{"formula": "ScNbO4", "sg": "P-4m2", "xc": "DFT-PBE", "remark": "doubtful", "electron effective mass [electron masses]": 0.64}
{"formula": "cubic ZrOS", "case": "(001) plane strained biaxially by +2.25%", "xc": "DFT-PBE", "electron effective mass [electron masses]": 1.00}
{"formula": "Pb2LaTaO6", "sg": "Amm2, No. 38", "xc": "DFT-PBE", "electron effective mass [electron masses]": 0.56}
{"formula": "LaBiAl2O6", "sg": "I-42m, No. 121", "xc": "DFT (LDA)", "electron effective mass [electron masses]": 0.27}
{"formula": "SnO", "case": "two-dimensional structure, at the lattice parameters of PbO", "xc": "DFT-PBE", "electron effective mass [electron masses]": 0.51}
{"formula": "BaPbZr2O6", "sg": "Pmm2, No. 25", "case": "uniaxial strain ∥ [001]: +1.5%", "xc": "DFT (LDA)", "electron effective mass [electron masses]": 0.65}
{"formula": "GaAlN2", "sg": "P3m1", "case": "+1.5% biaxial strain in the (0001) plane", "xc": "DFT-PBE", "electron effective mass [electron masses]": 0.25}
{"formula": "MgIn2HfO6", "sg": "P-3m1, No. 164", "xc": "DFT-PBEsol", "electron effective mass [electron masses]": 0.29}
{"formula": "ordered Si0.5Ge0.5", "sg": "R3m, No. 160", "case": "ε_biax = +1% in the (11-20) plane, all other strains zero", "xc": "DFT-PBEsol", "remark": "doubtful", "electron effective mass [electron masses]": 0.27}
{"formula": "Pb2ZrSnSe6", "sg": "Cm, No. 8", "xc": "DFT-r2SCAN", "electron effective mass [electron masses]": 0.61}
{"formula": "ordered AlTe0.5Se0.5", "sg": "R3m, No. 160", "xc": "RPBE+D3", "remark": "doubtful", "electron effective mass [electron masses]": 0.43}
{"formula": "ordered Cd0.25Mg0.75O", "sg": "P3m1, No. 156", "xc": "PW91", "electron effective mass [electron masses]": 0.30}
{"formula": "GaAlS3", "sg": "Cc, No. 9", "case": "(001) plane strained biaxially by +0.75%", "xc": "DFT-r2SCAN", "electron effective mass [electron masses]": 0.38}
{"formula": "SiO2", "sg": "C2/c, No. 15", "case": "uniaxial strain ∥ [100]: -0.75%", "xc": "DFT-r2SCAN", "electron effective mass [electron masses]": 0.54, "experimental value": "SiO2 (amorphous): electron mass 0.5 m_e (film, tunnelling effective mass, thermally grown thin oxide, Fowler-Nordheim tunnelling)"}
{"formula": "SnGeC14", "sg": "P-42m", "xc": "GFN1-xTB (tight binding)", "electron effective mass [electron masses]": 0.47}
{"formula": "K2TeBr6", "sg": "Fm-3m, No. 225", "case": "external pressure of 2 GPa", "xc": "SCAN", "electron effective mass [electron masses]": 0.28}